DFT results

Zn2SnO4 (space group P4122), Y on Zn's site, on the 4c site with 4 O neighbours at a mean 1.99 Å
functional: HSE06 + a hydrogenic model with r2SCAN's band mass
remark: the host's gap may be too narrow; this method missed its lab check
transition level ε(+/0) measured from the VBM: 3.30 eV
transition level ε(+/0) measured down from the CBM: 0.03 eV

Re on Hf's site in free-standing monolayer 1T-HfS2
functional: dielectric-dependent range-separated hybrid r2SCAN
remark: such values missed their lab check
transition level ε(-/2-) measured from the VBM: 2.81 eV
transition level ε(-/2-) measured down from the CBM: 0.24 eV
Fermi-level position of the -1/-2 charge-state transition, with the vacuum level as zero: -4.68 eV

InGaZnO4 (space group P2/m), W on In's site next to a vacancy of Zn, with its cations ordered, in its lowest form at each charge
functional: HSEsol
remark: not checked against measurements
transition level ε(2+/+) measured from the VBM: 0.27 eV
dε(+2/+1)/dP, referenced to the VBM: -23 meV/GPa
∂(E_CBM − ε(+2/+1))/∂P: 46 meV/GPa

wurtzite InN (space group P63mc, No. 186), Ti interstitial
functional: r2SCAN with HSE06 band edges + a hydrogenic model with r2SCAN's band mass
remark: an unsure finite-size correction; a lower state may be missing; less sure for a partly filled d or f shell; this method missed its lab check
transition level ε(+/0) measured from the VBM: 0.67 eV
transition level ε(+/0) measured down from the CBM: 0.01 eV

ZrO2 (space group Pca21), S on O's site, on the 4a site with 3 Zr + 1 O neighbours at a mean 2.23 Å
functional: r2SCAN with HSE06 band edges
remark: the host's gap may be too narrow; the carriers probably lie mostly on the host's atoms
transition level ε(2+/0) measured from the VBM: 1.87 eV
transition level ε(2+/0) measured down from the CBM: 3.63 eV

β-Si3N4, Si vacancy, net spin 0 μB at charge -2 and 1 μB at charge -3
functional: HISS
remark: this method missed its lab check
transition level ε(2-/3-) measured from the VBM: 3.40 eV
transition level ε(2-/3-) measured down from the CBM: 3.23 eV

interstitial Fe inside the layer in free-standing monolayer 2H-WSe2
functional: dielectric-dependent range-separated hybrid r2SCAN
remark: the same atoms are lower as another defect; such values missed their lab check
transition level ε(2+/+) measured from the VBM: -0.14 eV
transition level ε(2+/+) measured down from the CBM: 2.72 eV
Fermi-level position of the +2/+1 charge-state transition, with the vacuum level as zero: -5.91 eV
transition level ε(+/0) measured from the VBM: 0.94 eV
transition level ε(+/0) measured down from the CBM: 1.64 eV
Fermi-level position of the +1/0 charge-state transition, with the vacuum level as zero: -4.83 eV

rock-salt MgO, vanadium-on-Mg substitution
functional: r2SCAN with HSE06 band edges
remark: less sure for a partly filled d or f shell; the host's gap may be too narrow; this method missed its lab check
transition level ε(2+/+) measured from the VBM: 2.10 eV
transition level ε(2+/+) measured down from the CBM: 4.44 eV
transition level ε(+/0) measured from the VBM: 3.76 eV
transition level ε(+/0) measured down from the CBM: 2.78 eV

W-substitutional Si in freestanding ML WSi2N4
functional: r2SCAN+rVV10 with spin–orbit coupling
remark: such values missed their lab check
transition level ε(-/2-) measured from the VBM: 1.80 eV
transition level ε(-/2-) measured down from the CBM: 0.43 eV
Fermi-level position of the -1/-2 charge-state transition, with the vacuum level as zero: -3.42 eV

3C-SiC (space group F-43m), Cr on Si's site, in its lowest form at each charge
functional: DFT-HSE06
remark: not checked against measurements
transition level ε(+/0) measured from the VBM: 0.14 eV
dε(+1/0)/dP, referenced to the VBM: 12 meV/GPa
∂(E_CBM − ε(+1/0))/∂P: -14 meV/GPa
experimental value: SiC (6H, P63mc): defect level below the conduction band 0.54 eV (for Cr, donor)

beta-Ga2O3 (space group C2/m), Pt on Ga's site, in its lowest form at each charge
functional: DFT-HSE06
remark: not checked against measurements
transition level ε(+/0) measured from the VBM: 3.53 eV
dε(+1/0)/dP, referenced to the VBM: 21 meV/GPa
∂(E_CBM − ε(+1/0))/∂P: 25 meV/GPa

orthorhombic ordered Hf0.5Zr0.5O2 (space group Cmmm, No. 65), La-on-Hf substitution
functional: r2SCAN with HSE06 band edges + a polaron self-interaction correction
remark: less sure for a partly filled d or f shell; the host's gap may be too narrow; this method missed its lab check
transition level ε(0/-) measured from the VBM: 0.63 eV
transition level ε(0/-) measured down from the CBM: 4.67 eV

Si2ON2 (space group Cmc21), interstitial Mg
functional: DFT-HSE06
remark: a lower state may be missing; the carriers may be the host's own; the host's gap may be too narrow; this method missed its lab check
transition level ε(2+/0) measured from the VBM: 4.31 eV
transition level ε(2+/0) measured down from the CBM: 2.29 eV

quartz (SiO2) (space group P3221, No. 154), O self-interstitial, in its lowest form at each charge
functional: DFT-HSE06
remark: not checked against measurements
transition level ε(0/-) measured from the VBM: 4.19 eV
dε(0/-1)/dP, referenced to the VBM: -53 meV/GPa
∂(E_CBM − ε(0/-1))/∂P: 158 meV/GPa

Ni_Pd point defect in a free-standing Cairo-pentagonal PdS2 monolayer
functional: r2SCAN+rVV10 with spin–orbit coupling
remark: such values missed their lab check
transition level ε(0/-) measured from the VBM: 1.83 eV
transition level ε(0/-) measured down from the CBM: -0.41 eV
Fermi-level position of the 0/-1 charge-state transition, with the vacuum level as zero: -3.92 eV

zinc-blende ZnSe, Cl interstitial
functional: G₀W₀@r2SCAN + r2SCAN relaxation energies
remark: a lower state may be missing; the host's gap may be too narrow; not converged with the cell's size; not checked against measurements
transition level ε(+/-) measured from the VBM: 1.39 eV